Relaxed structures from a DFT study of one triplet O2 molecule in amorphous HfO2

They can include metastable forms, forms that only their symmetry keeps from distorting, and reference structures, such as a clean host or a free molecule. Many lattices were held, and may come from another functional. Learned potentials proposed many of the starting structures, and made any amorphous part.

A cell of the film with one added O2 (36 Hf and 74 O atoms, net moment 2 μB), relaxed in r2SCAN+rVV10:
110
Lattice="11.1185 0.2021 -0.3228 0.2036 11.0423 -0.1476 -0.3226 -0.1472 10.8164" pbc="T T T"
O 10.243 9.772 -0.287
O 3.399 0.958 -0.102
O 3.525 6.88 -0.008
O 7.599 2.982 0.239
Hf 1.163 1.372 0.312
O 1.995 3.332 0.268
O 11.164 5.76 0.279
Hf 8.594 8.549 0.336
O 5.274 10.173 0.396
Hf 5.05 8.095 0.454
Hf 6.99 5.454 0.652
O 1.827 10.413 0.728
Hf 2.101 5.645 0.856
O 8.703 0.85 0.971
Hf 3.916 2.802 0.995
Hf 6.791 0.237 1.17
O 8.75 4.519 1.217
Hf 0.664 8.791 1.205
O 7.13 2.568 1.418
O 5.625 4.039 1.428
Hf 9.663 2.637 1.537
O 8.228 6.807 1.473
Hf 3.666 10.802 1.555
O 5.587 6.525 1.688
O 10.176 8.117 1.685
O 7.202 9.267 1.804
Hf 10.006 6.014 1.979
O 3.861 8.782 1.985
O 5.047 1.208 2.067
O 3.297 4.565 2.065
O 1.727 7.148 2.147
O 0.103 1.184 2.174
O 2.521 1.584 2.16
O 10.99 4.171 2.326
Hf 4.917 5.283 3.184
O 0.97 9.417 3.216
O 7.272 0.415 3.256
O 9.378 2.591 3.63
O 3.165 10.554 3.599
Hf 2.746 8.366 3.729
Hf 1.135 0.541 3.812
Hf 7.253 9.427 3.828
O 4.923 3.295 3.985
O 9.719 5.758 3.977
O 4.1 6.911 3.996
O 10.486 11.092 3.967
Hf 5.526 1.31 4.085
O 6.763 5.379 4.065
O 8.96 8.243 4.202
Hf 10.823 3.936 4.332
Hf 10.737 9.16 4.556
O 5.583 10.432 4.602
O 1.634 4.832 4.678
O 1.246 2.33 4.754
Hf 8.807 1.145 4.941
O 1.113 7.553 5.08
O 6.533 7.984 5.104
O 6.969 2.071 5.237
Hf 8.158 6.439 5.193
Hf 3.008 3.411 5.267
O 3.865 1.522 5.375
O 8.13 10.404 5.415
O 4.389 5.029 5.468
O 3.665 8.71 5.61
Hf 6.303 3.969 5.673
O 1.733 10.856 5.665
O 8.351 4.287 5.946
Hf 3.869 10.674 5.92
Hf 4.767 7.008 6.09
O 10.863 4.799 6.184
Hf 1.285 5.927 6.349
O 10.013 1.843 6.37
O 10.706 9.704 6.443
O 6.5 5.785 6.675
O 8.439 7.564 6.923
Hf 7.14 9.38 6.91
O 2.401 3.924 7.073
O 5.427 3.112 7.252
O 3.017 6.687 7.277
O 5.557 10.585 7.385
Hf 9.41 3.448 7.508
Hf 0.852 -0.041 7.742
O 5.876 7.927 7.684
O 2.936 0.023 7.945
O 0.231 6.922 7.901
O 8.545 10.005 8.122
Hf 10.385 8.977 8.385
O 8.803 5.15 8.476
Hf 7.283 6.556 8.45
O 1.389 9.229 8.507
O 7.988 2.212 8.578
O 10.702 11.087 8.739
O -0.096 3.77 8.904
O 1.214 1.566 8.986
Hf 1.989 3.408 8.975
Hf 2.312 7.504 9.033
Hf 5.959 2.899 9.068
Hf 10.606 5.904 9.123
Hf 4.523 10.71 9.216
O 9.05 7.446 9.441
O 3.91 8.731 9.439
O 6.404 4.853 9.497
O 1.67 5.395 9.519
Hf 8.72 0.479 9.725
O 3.956 3.223 9.814
O 5.711 1.105 10.059
O 6.521 7.266 10.326
O 0.599 7.593 10.289
O 7.401 10.049 10.273
O 10.052 2.09 10.457

A cell of the film with one added O2 (36 Hf and 74 O atoms, net moment 2 μB), relaxed in r2SCAN+rVV10:
110
Lattice="11.1185 0.2021 -0.3228 0.2036 11.0423 -0.1476 -0.3226 -0.1472 10.8164" pbc="T T T"
O 10.45 1.981 -0.179
O 3.419 0.975 -0.039
O 3.488 6.889 0.041
O 1.961 3.32 0.367
O 11.193 5.787 0.367
O 10.115 9.945 0.385
O 5.28 10.189 0.395
Hf 1.277 1.324 0.462
Hf 5.043 8.067 0.489
Hf 8.566 8.438 0.532
Hf 6.91 5.309 0.694
O 1.904 10.332 0.776
O 8.283 1.353 0.917
Hf 2.136 5.599 0.926
Hf 4 2.83 0.998
O 8.676 4.333 1.196
Hf 6.75 0.167 1.288
Hf 0.687 8.731 1.282
O 5.772 3.82 1.395
O 8.151 6.691 1.557
Hf 3.7 10.775 1.631
Hf 9.706 2.619 1.688
O 5.531 6.44 1.687
O 10.223 7.925 1.757
O 7.136 9.204 1.898
Hf 9.929 5.88 1.995
O 5.101 1.217 2.081
O 3.371 4.53 2.077
O 3.957 8.779 2.06
O 2.554 1.545 2.244
O 1.809 7.147 2.18
O 0.114 1.091 2.278
O 11.035 4.13 2.324
O 0.976 9.396 3.244
O 7.314 0.381 3.279
Hf 4.925 5.266 3.258
O 3.142 10.485 3.65
O 9.485 2.579 3.738
Hf 2.774 8.339 3.777
Hf 1.181 0.553 3.929
Hf 7.206 9.448 3.914
O 9.854 5.848 3.997
O 4.161 6.932 4.036
O 10.498 11.077 4.035
Hf 5.533 1.36 4.104
O 4.908 3.312 4.079
O 6.757 5.433 4.112
O 8.923 8.288 4.209
Hf 10.966 3.966 4.346
Hf 10.757 9.098 4.474
O 5.548 10.465 4.588
O 1.738 4.799 4.766
O 1.291 2.325 4.893
Hf 8.831 1.118 5.035
O 7.02 2.133 5.149
O 1.157 7.544 5.121
Hf 8.176 6.484 5.182
O 6.527 8.031 5.213
O 3.809 1.444 5.277
Hf 3.166 3.382 5.543
O 4.427 5.092 5.515
O 8.055 10.449 5.506
O 8.455 4.505 5.724
O 3.671 8.704 5.664
O 1.716 10.833 5.738
Hf 6.351 3.983 5.811
Hf 3.853 10.661 5.954
Hf 4.787 7.027 6.144
O 10.876 4.742 6.218
Hf 1.332 5.899 6.405
O 10.625 9.701 6.357
O 9.864 1.816 6.575
O 6.535 5.841 6.739
O 4.78 3.108 7.028
O 8.502 7.653 6.996
Hf 7.128 9.404 7
O 2.265 4.019 7.221
Hf 9.336 3.671 7.33
O 3.035 6.677 7.342
O 5.504 10.576 7.38
O 7.241 3.237 7.521
Hf 0.824 -0.084 7.818
O 5.879 7.961 7.775
O 0.165 6.813 7.893
O 2.9 0.093 7.986
Hf 10.316 8.829 8.127
O 8.526 10.028 8.244
O 1.428 9.104 8.253
O 8.775 5.243 8.54
Hf 7.249 6.595 8.546
O 10.884 3.984 8.681
Hf 5.63 3.032 8.815
O 10.779 10.724 8.909
O 1.107 1.5 9.114
O 8.574 2.206 9.109
Hf 1.796 3.398 9.065
Hf 2.299 7.506 9.072
Hf 10.573 5.934 9.239
Hf 4.493 10.753 9.23
O 6.224 4.902 9.526
O 3.866 8.742 9.492
O 1.595 5.417 9.615
O 9.043 7.532 9.552
O 5.628 1.238 9.806
O 3.802 3.337 9.824
O 7.75 2.8 9.886
Hf 8.885 0.125 10.079
O 0.492 7.736 10.234
O 6.521 7.29 10.402
O 7.429 10.009 10.434
